When HfNbO4 in I4_1md is calculated with DFT (r2SCAN), the electron DOS mass m_de is 2.9 m_e, the CB effective density of states at 300 K is 1.2e+20 cm⁻³, the energy difference from the first conduction band to the next with the same spin is 0.11 eV, the hole effective mass m_p* is 3.1 m_e, the density-of-states mass m_d* for holes is 10 m_e and the effective DOS N_v (T = 300 K) is 8.1e+20 cm⁻³.
We ran DFT (r2SCAN) on Ba2Ca(VO)2(PO4)4 in Pc and found that its electron DOS mass m_de is 20 m_e, its CB effective density of states at 300 K is 2.3e+21 cm⁻³, its ΔE to next CB is 0.00 eV, its hole effective mass m_p* is 19 m_e, its density-of-states mass m_d* for holes is 11 m_e and its effective DOS N_v (T = 300 K) is 8.9e+20 cm⁻³.
When PmAsO4 in I41/amd is calculated with DFT (r2SCAN), the electron DOS mass m_de is 0.47 m_e, the CB effective density of states at 300 K is 8.2e+18 cm⁻³, the ΔE to next CB is 1.73 eV, the hole effective mass m_p* is 3.0 m_e, the density-of-states mass m_d* for holes is 7.8 m_e and the effective DOS N_v (T = 300 K) is 5.5e+20 cm⁻³.
When Cs2PuCl6 in Fm-3m is calculated with r²SCAN+rVV10, the electron DOS mass m_de is 12 m_e, the CB effective density of states at 300 K is 9.8e+20 cm⁻³, the energy difference from the first conduction band to the next with the same spin is 0.00 eV, the density-of-states mass m_d* for holes is 25 m_e, the effective DOS N_v (T = 300 K) is 3.2e+21 cm⁻³ and the separation of the two highest valence bands in the VBM spin channel is 0.17 eV.
When Cs4RhO5 in I4 is calculated with DFT (r2SCAN), the electron DOS mass m_de is 16 m_e, the CB effective density of states at 300 K is 1.6e+21 cm⁻³, the energy difference from the first conduction band to the next with the same spin is 0.08 eV, the hole effective mass m_p* is 21 m_e, the density-of-states mass m_d* for holes is 20 m_e and the effective DOS N_v (T = 300 K) is 2.2e+21 cm⁻³.
We ran r²SCAN+rVV10 on C10H10CuN6O6 in P-1 and found that its electron DOS mass m_de is 12 m_e, its CB effective density of states at 300 K is 1e+21 cm⁻³, its energy difference from the first conduction band to the next with the same spin is 0.40 eV, its spin splitting between the conduction band edges is 0.40 eV, its hole effective mass m_p* is 48 m_e and its density-of-states mass m_d* for holes is 12 m_e.
We ran r²SCAN+rVV10 on Na2BaCeCl8 in P2/m and found that its electron DOS mass m_de is 16 m_e, its CB effective density of states at 300 K is 1.6e+21 cm⁻³, its ΔE to next CB is 0.03 eV, its hole effective mass m_p* is 1.3 m_e, its density-of-states mass m_d* for holes is 4.0 m_e and its effective DOS N_v (T = 300 K) is 2e+20 cm⁻³.
When Rb3Sm2ErTe6 in C2/m is calculated with r²SCAN+rVV10, the electron DOS mass m_de is 1.3 m_e, the CB effective density of states at 300 K is 3.9e+19 cm⁻³, the ΔE to next CB is 0.21 eV, the hole effective mass m_p* is 0.53 m_e, the density-of-states mass m_d* for holes is 1.0 m_e and the effective DOS N_v (T = 300 K) is 2.7e+19 cm⁻³.
When Na4LiFeF8 in Cmmm is calculated with r²SCAN+U, the electron DOS mass m_de is 36 m_e, the CB effective density of states at 300 K is 5.4e+21 cm⁻³, the energy difference from the first conduction band to the next with the same spin is 0.01 eV, the spin splitting between the conduction band edges is 2.79 eV, the hole effective mass m_p* is 12 m_e and the density-of-states mass m_d* for holes is 9.4 m_e.
We ran DFT (r2SCAN) on KSr2NbO5 in Immm and found that its electron DOS mass m_de is 3.2 m_e, its CB effective density of states at 300 K is 1.5e+20 cm⁻³, its ΔE to next CB is 0.00 eV, its hole effective mass m_p* is 3.5 m_e, its density-of-states mass m_d* for holes is 7.5 m_e and its effective DOS N_v (T = 300 K) is 5.2e+20 cm⁻³.
When BaSrSiO4 in P21/m is calculated with DFT (r2SCAN), the electron DOS mass m_de is 0.51 m_e, the CB effective density of states at 300 K is 9e+18 cm⁻³, the ΔE to next CB is 0.70 eV, the hole effective mass m_p* is 6.8 m_e, the density-of-states mass m_d* for holes is 11 m_e and the effective DOS N_v (T = 300 K) is 9e+20 cm⁻³.
We ran r²SCAN+rVV10 on C9H17NO4 in P2_1 and found that its electron DOS mass m_de is 2.8 m_e, its CB effective density of states at 300 K is 1.2e+20 cm⁻³, its ΔE to next CB is 0.17 eV, its hole effective mass m_p* is 7.2 m_e, its density-of-states mass m_d* for holes is 5.8 m_e and its effective DOS N_v (T = 300 K) is 3.5e+20 cm⁻³.
We ran r²SCAN+rVV10 on FrAsS3 in Immm and found that its electron DOS mass m_de is 1.6 m_e, its CB effective density of states at 300 K is 5.3e+19 cm⁻³, its ΔE to next CB is 0.39 eV, its hole effective mass m_p* is 1.7 m_e, its density-of-states mass m_d* for holes is 3.9 m_e and its effective DOS N_v (T = 300 K) is 2e+20 cm⁻³.
When Na2LiF3 in Immm is calculated with DFT (r2SCAN), the electron DOS mass m_de is 0.63 m_e, the CB effective density of states at 300 K is 1.3e+19 cm⁻³, the ΔE to next CB is 4.79 eV, the hole effective mass m_p* is 6.0 m_e, the density-of-states mass m_d* for holes is 7.7 m_e and the effective DOS N_v (T = 300 K) is 5.4e+20 cm⁻³.
When K2BaIrO5 in Immm is calculated with DFT (r2SCAN), the electron DOS mass m_de is 8.8 m_e, the CB effective density of states at 300 K is 6.6e+20 cm⁻³, the energy difference from the first conduction band to the next with the same spin is 0.02 eV, the hole effective mass m_p* is 4.6 m_e, the density-of-states mass m_d* for holes is 7.5 m_e and the effective DOS N_v (T = 300 K) is 5.1e+20 cm⁻³.
We ran r²SCAN+rVV10 on CsKPtS2 in Imm2 and found that its electron DOS mass m_de is 3.5 m_e, its CB effective density of states at 300 K is 1.6e+20 cm⁻³, its ΔE to next CB is 1.64 eV, its hole effective mass m_p* is 1.3 m_e, its density-of-states mass m_d* for holes is 1.4 m_e and its effective DOS N_v (T = 300 K) is 4.2e+19 cm⁻³.
We ran DFT (r2SCAN) on RbCeF5 in C2/c and found that its electron DOS mass m_de is 27 m_e, its CB effective density of states at 300 K is 3.5e+21 cm⁻³, its ΔE to next CB is 0.00 eV, its hole effective mass m_p* is 14 m_e, its density-of-states mass m_d* for holes is 19 m_e and its effective DOS N_v (T = 300 K) is 2.1e+21 cm⁻³.
We ran DFT (r2SCAN) on TlYHgF6 in P312 and found that its electron DOS mass m_de is 1.2 m_e, its CB effective density of states at 300 K is 3.1e+19 cm⁻³, its ΔE to next CB is 3.04 eV, its hole effective mass m_p* is 2.1 m_e, its density-of-states mass m_d* for holes is 3.0 m_e and its effective DOS N_v (T = 300 K) is 1.3e+20 cm⁻³.
We ran DFT (r2SCAN) on Sr3EuIrO6 in R-3c and found that its electron DOS mass m_de is 20 m_e, its CB effective density of states at 300 K is 2.2e+21 cm⁻³, its energy difference from the first conduction band to the next with the same spin is 2.39 eV, its hole effective mass m_p* is 3.7 m_e, its density-of-states mass m_d* for holes is 7.7 m_e and its effective DOS N_v (T = 300 K) is 5.3e+20 cm⁻³.
We ran DFT (r2SCAN) on CaAl2O4 in P2_1 and found that its electron DOS mass m_de is 0.45 m_e, its CB effective density of states at 300 K is 7.6e+18 cm⁻³, its ΔE to next CB is 1.84 eV, its hole effective mass m_p* is 5.7 m_e, its density-of-states mass m_d* for holes is 4.7 m_e and its effective DOS N_v (T = 300 K) is 2.6e+20 cm⁻³.
We ran r²SCAN+rVV10 on ZrOSCl6 in P2_1/c and found that its electron DOS mass m_de is 4.8 m_e, its CB effective density of states at 300 K is 2.6e+20 cm⁻³, its ΔE to next CB is 0.00 eV, its hole effective mass m_p* is 6.9 m_e, its density-of-states mass m_d* for holes is 10 m_e and its effective DOS N_v (T = 300 K) is 8.3e+20 cm⁻³.
When Cu2Mn3Cr(PO4)6 in P1 is calculated with r²SCAN+U, the electron DOS mass m_de is 4.7 m_e, the CB effective density of states at 300 K is 2.6e+20 cm⁻³, the energy difference from the first conduction band to the next with the same spin is 0.14 eV, the spin splitting between the conduction band edges is 0.49 eV, the hole effective mass m_p* is 4.0 m_e and the density-of-states mass m_d* for holes is 3.3 m_e.
When Tl2MnBr3Cl in Immm is calculated with r²SCAN+U+rVV10, the electron DOS mass m_de is 1.4 m_e, the CB effective density of states at 300 K is 4.3e+19 cm⁻³, the energy difference from the first conduction band to the next with the same spin is 0.18 eV, the hole effective mass m_p* is 3.1 m_e, the density-of-states mass m_d* for holes is 5.2 m_e and the effective DOS N_v (T = 300 K) is 3e+20 cm⁻³.
We ran r²SCAN+rVV10 on K2NaBAs2 in C2/m and found that its electron DOS mass m_de is 1.3 m_e, its CB effective density of states at 300 K is 3.8e+19 cm⁻³, its ΔE to next CB is 0.24 eV, its hole effective mass m_p* is 1.5 m_e, its density-of-states mass m_d* for holes is 2.1 m_e and its effective DOS N_v (T = 300 K) is 7.4e+19 cm⁻³.
When Cs2RbPbBr5 in Immm is calculated with r²SCAN+rVV10, the electron DOS mass m_de is 1.9 m_e, the CB effective density of states at 300 K is 6.5e+19 cm⁻³, the ΔE to next CB is 0.72 eV, the hole effective mass m_p* is 0.57 m_e, the density-of-states mass m_d* for holes is 2.0 m_e and the effective DOS N_v (T = 300 K) is 7.1e+19 cm⁻³.
When Rb2NiP2 in Cmcm is calculated with r²SCAN+rVV10, the electron DOS mass m_de is 2.7 m_e, the CB effective density of states at 300 K is 1.1e+20 cm⁻³, the ΔE to next CB is 0.14 eV, the hole effective mass m_p* is 1.5 m_e, the density-of-states mass m_d* for holes is 5.2 m_e and the effective DOS N_v (T = 300 K) is 3e+20 cm⁻³.
We ran r²SCAN+rVV10 on NaAg2YCl6 in R3 and found that its electron DOS mass m_de is 0.44 m_e, its CB effective density of states at 300 K is 7.4e+18 cm⁻³, its ΔE to next CB is 0.91 eV, its hole effective mass m_p* is 2.4 m_e, its density-of-states mass m_d* for holes is 11 m_e and its effective DOS N_v (T = 300 K) is 8.7e+20 cm⁻³.
We ran r²SCAN+rVV10 on TlSbO3 in P-31c and found that its electron DOS mass m_de is 3.9 m_e, its CB effective density of states at 300 K is 1.9e+20 cm⁻³, its ΔE to next CB is 0.05 eV, its hole effective mass m_p* is 0.83 m_e, its density-of-states mass m_d* for holes is 0.83 m_e and its effective DOS N_v (T = 300 K) is 1.9e+19 cm⁻³.
When Rb2TiBr5Cl in I4mm is calculated with r²SCAN+rVV10, the electron DOS mass m_de is 4.4 m_e, the CB effective density of states at 300 K is 2.3e+20 cm⁻³, the ΔE to next CB is 0.01 eV, the hole effective mass m_p* is 1.4 m_e, the density-of-states mass m_d* for holes is 3.1 m_e and the effective DOS N_v (T = 300 K) is 1.3e+20 cm⁻³.
We ran DFT (r2SCAN) on Na3Al(BO3)2 in P-3m1 and found that its electron DOS mass m_de is 0.55 m_e, its CB effective density of states at 300 K is 1e+19 cm⁻³, its ΔE to next CB is 2.16 eV, its hole effective mass m_p* is 1.6 m_e, its density-of-states mass m_d* for holes is 3.0 m_e and its effective DOS N_v (T = 300 K) is 1.3e+20 cm⁻³.
When LiAgCu2Cl4 in I-42m is calculated with DFT (r2SCAN), the electron DOS mass m_de is 0.37 m_e, the CB effective density of states at 300 K is 5.7e+18 cm⁻³, the ΔE to next CB is 2.49 eV, the hole effective mass m_p* is 3.3 m_e, the density-of-states mass m_d* for holes is 7.1 m_e and the effective DOS N_v (T = 300 K) is 4.7e+20 cm⁻³.
When Na2VOF5 in P1 is calculated with DFT (r2SCAN), the electron DOS mass m_de is 48 m_e, the CB effective density of states at 300 K is 8.3e+21 cm⁻³, the ΔE to next CB is 0.89 eV, the hole effective mass m_p* is 27 m_e, the density-of-states mass m_d* for holes is 21 m_e and the effective DOS N_v (T = 300 K) is 2.5e+21 cm⁻³.